Simulation summary

compound  case  theory  remark  result
bare TiN(100)  reaction [CH3O]* + Ru(tmm)(CO)3 → [CH3O]Ru(tmm)(CO)2* + CO (Ru(tmm)(CO)3 = tricarbonyl(trimethylenemethane)ruthenium) at a full inhibitor layer of trimethoxy(propyl)silane (bound by Si(nPr)(OMe)3 → SiC5H13O2* + CH3O*; 1.7 per nm²), less one molecule per cell,, 1.78 nm² cell, gas at 10 Pa  transition-state theory on rev-vdW-DF2//r2SCAN+rVV10  not checked against measurements; with estimated vibrations  E_a,des of the gaseous product at 250 °C (Arrhenius) 0.30 eV; 250 °C desorption rate constant of the gaseous product, as log10(k/s⁻¹) 12.9
amorphous Ta2O5 with 4.7×10¹⁴ OH/cm²  reaction C4H10O3P* + H2O → BuPO3H2 + OH* at a full inhibitor layer of butylphosphonic acid (bound by BuPO3H2 + OH* → PC4H10O3* + H2O; 4.7 per nm²), surface cell area 1.27 nm², p = 10 Pa  transition-state theory on optB88-vdW//r2SCAN+rVV10  r2SCAN+rVV10 missed its lab check on layers' densities and losses; one patch of a glass that a learned potential made; the reference surface relaxed to a lower form; the slab has a lower form  E_a,des of the gaseous product at 250 °C (Arrhenius) 1.76 eV; 250 °C desorption rate constant of the gaseous product, as log10(k/s⁻¹) 5.1
pristine Ru(0001)  reaction C2H5O* + H2O → EtOH + OH* at a full inhibitor layer of ethanol (bound by EtOH → C2H5O* + ½ H2; 5.7 per nm²), surface cell area 1.57 nm², p = 10 Pa  transition-state theory on optB88-vdW//r2SCAN+rVV10  r2SCAN+rVV10 missed its lab check on layers' densities and losses  E_a,des of the gaseous product at 250 °C (Arrhenius) 0.67 eV; 250 °C desorption rate constant of the gaseous product, as log10(k/s⁻¹) 11.7
amorphous TiO2 with 4.1×10¹⁴ OH/cm²  reaction O-H* + HfCp2Cl2 → O-Hf(C5H5)2Cl* + HCl (HfCp2Cl2 = dichlorobis(cyclopentadienyl)hafnium), surface cell area 1.46 nm², p = 10 Pa  transition-state theory on rev-vdW-DF2//r2SCAN+rVV10  not checked against measurements; one patch of a glass that a learned potential made  E_a,des of the gaseous product at 250 °C (Arrhenius) 0.50 eV; 250 °C desorption rate constant of the gaseous product, as log10(k/s⁻¹) 10.4
amorphous SiO2 with 4.1 OH per nm², carrying the product of O-H* + Mo(PhEt)2 → O-Mo(PhEt)(PhEt·H)*  reaction Mo(PhEt)(PhEt·H)* + H2 → MoH(PhEt)* + PhEt·H2, surface cell area 1.45 nm², p = 10 Pa  transition-state theory on rev-vdW-DF2//r2SCAN+rVV10  not checked against measurements; one patch of a glass that a learned potential made; the precursor's own reaction is doubtful; the slab has a lower form; with estimated vibrations  E_a,des of the gaseous product at 250 °C (Arrhenius) 1.20 eV; 250 °C desorption rate constant of the gaseous product, as log10(k/s⁻¹) 6.9
amorphous HfO2 with 6.7×10¹⁴ OH/cm²  reaction O-H* + Hf(MeCp)2Me2 → O-Hf(MeCp)2Me* + CH4 (Hf(MeCp)2Me2 = dimethylbis(methylcyclopentadienyl)hafnium) at a full inhibitor layer of acetic acid (bound by AcOH + OH* → C2H3O2* + H2O; 6.7 per nm²), less one molecule per cell,, surface cell area 1.19 nm², p = 10 Pa  transition-state theory on r2SCAN+rVV10  not checked against measurements; a surface atom is drawn up, over an unknown barrier; one patch of a glass that a learned potential made; with estimated vibrations  E_a,des of the gaseous product at 250 °C (Arrhenius) 0.01 eV; log10 of the pre-exponential factor for product desorption in s⁻¹ at 250 °C 12.9; 250 °C desorption rate constant of the gaseous product, as log10(k/s⁻¹) 12.8
a-Si3N4 with 4.3 NH2/nm² and 4.3 NH/nm²  reaction N-H* + BCl3 → N-BCl2* + HCl, surface cell area 1.16 nm², p = 10 Pa  transition-state theory on HSE06-D3(BJ)//r2SCAN+rVV10  not checked against measurements; its edge-sharing tetrahedra may be unusually reactive; one patch of a glass that a learned potential made; the adsorbed by-product has given its proton to another atom; the slab has a lower form  E_a,des of the gaseous product at 250 °C (Arrhenius) 0.79 eV; 250 °C desorption rate constant of the gaseous product, as log10(k/s⁻¹) 8.6
bare Cu(111)  reaction [C4H9O3P]H* + Hf(OtBu)4 → [C4H9O3P]Hf(OtBu)3* + tBuOH (Hf(OtBu)4 = tetrakis(tert-butoxo)hafnium) at a full inhibitor layer of butylphosphonic acid (bound by BuPO3H2 → PC4H10O3* + ½ H2; 5.4 per nm²), less one molecule per cell,, 1.48 nm² cell, gas at 10 Pa  transition-state theory on optB88-vdW//r2SCAN+rVV10  not checked against measurements; a chelated product may be lower; a product has no bond to the surface, and might desorb; the reference layer relaxed to a lower form; the separated products may be too high; with estimated vibrations  E_a,des of the gaseous product at 250 °C (Arrhenius) 0.65 eV; 250 °C desorption rate constant of the gaseous product, as log10(k/s⁻¹) 7.2
hydroxylated monoclinic ZrO2(-111) with 4.5 bridging OH nm⁻²  reaction O-H* + HfCl4 → O-HfCl3* + HCl at a full inhibitor layer of trimethoxy(propyl)silane (bound by Si(nPr)(OMe)3 + H* → SiC5H13O2* + CH4O; 2.3 per nm²), less one molecule per cell,, surface cell area 1.33 nm², p = 10 Pa  transition-state theory on optB88-vdW//r2SCAN+rVV10  not checked against measurements; with estimated vibrations  E_a,des of the gaseous product at 250 °C (Arrhenius) 0.42 eV; 250 °C desorption rate constant of the gaseous product, as log10(k/s⁻¹) 11.1
model ruthenium native oxide, disordered RuO2 on Ru(0001), OH density 3.8 per nm²  reaction O-H* + MoOCl4 → O-MoOCl3* + HCl, surface cell area 1.57 nm², p = 10 Pa  transition-state theory on r2SCAN+rVV10  not checked against measurements; one patch of a glass that a learned potential made; other bonds change too; with estimated vibrations  E_a,des of the gaseous product at 250 °C (Arrhenius) 0.44 eV; log10 of the pre-exponential factor for product desorption in s⁻¹ at 250 °C 15.2; 250 °C desorption rate constant of the gaseous product, as log10(k/s⁻¹) 10.9
Si(100)-(2×1), with one H on each dimer atom  reaction Ru(tmm)(CO)3 → Ru(tmm)(CO)2* + CO (Ru(tmm)(CO)3 = tricarbonyl(trimethylenemethane)ruthenium), 1.18 nm² cell, gas at 10 Pa  transition-state theory on ωB97M-V//r2SCAN+rVV10  not checked against measurements; with estimated vibrations  E_a,des of the gaseous product at 250 °C (Arrhenius) 0.16 eV; 250 °C desorption rate constant of the gaseous product, as log10(k/s⁻¹) 11.1
amorphous MoO3 with 4.1 OH per nm² (a model of molybdenum's native oxide)  reaction Ru(tmm)(CO)3 → Ru(tmm)(CO)2* + CO (Ru(tmm)(CO)3 = tricarbonyl(trimethylenemethane)ruthenium) at a full inhibitor layer of acetic acid (bound by AcOH + OH* → C2H3O2* + H2O; 4.1 per nm²), 1.46 nm² cell, gas at 10 Pa  transition-state theory on optB88-vdW//r2SCAN+rVV10  not checked against measurements; a structure isn't fully relaxed; one patch of a glass that a learned potential made; the reference layer relaxed to a lower form; with estimated vibrations  E_a,des of the gaseous product at 250 °C (Arrhenius) 0.21 eV; 250 °C desorption rate constant of the gaseous product, as log10(k/s⁻¹) 11.9
amorphous Al2O3 with 7.2 OH per nm²  reaction [C6H13S]* + MoCl5 → Cl* + [C6H13S]MoCl4 at a full inhibitor layer of hexanethiol (bound by HexSH + OH* → C6H13S* + H2O; 4.5 per nm²), less one molecule per cell,, 1.11 nm² cell, gas at 10 Pa  transition-state theory on HSE06-D3(BJ)//r2SCAN+rVV10  not checked against measurements; in the adsorbed product the ligand only bridges to the surface; one patch of a glass that a learned potential made; the separated products may be too high; the slab has a lower form; with estimated vibrations  E_a,des of the gaseous product at 400 °C (Arrhenius) 1.68 eV; 400 °C desorption rate constant of the gaseous product, as log10(k/s⁻¹) 8.9
pristine Co(0001)  reaction C4H9S* + H2O → BuSH + OH* at a full inhibitor layer of butanethiol (bound by BuSH → C4H9S* + ½ H2; 6.1 per nm²), surface cell area 1.47 nm², p = 10 Pa  transition-state theory on optB88-vdW//r2SCAN+rVV10  r2SCAN+rVV10 missed its lab check on layers' densities and losses  E_a,des of the gaseous product at 250 °C (Arrhenius) 0.95 eV; 250 °C desorption rate constant of the gaseous product, as log10(k/s⁻¹) 9.5
AlN(0001), with NH2 on three in four of the top Al atoms and NH3 on the rest  reaction Ru(chd)(CO)3 → Ru(chd)(CO)2* + CO (Ru(chd)(CO)3 = tricarbonyl(1,3-cyclohexadiene)ruthenium), 1.00 nm² cell, gas at 10 Pa  transition-state theory on r2SCAN+rVV10  not checked against measurements; the polar slab has an unscreened field  E_a,des of the gaseous product at 250 °C (Arrhenius) 0.13 eV; log10 of the pre-exponential factor for product desorption in s⁻¹ at 250 °C 14.2; 250 °C desorption rate constant of the gaseous product, as log10(k/s⁻¹) 12.9
Cu native-oxide surrogate, Cu2O(100) with 5.6 bridging OH per square nanometer  reaction C5H7O2* + H2 → Hacac + H* at a full inhibitor layer of acetylacetone (enol) (bound by Hacac + OH* → C5H7O2* + H2O; 2.8 per nm²), surface cell area 1.43 nm², p = 10 Pa  transition-state theory on optB88-vdW//r2SCAN+rVV10  r2SCAN+rVV10 missed its lab check on layers' densities and losses  E_a,des of the gaseous product at 250 °C (Arrhenius) 0.64 eV; 250 °C desorption rate constant of the gaseous product, as log10(k/s⁻¹) 11.5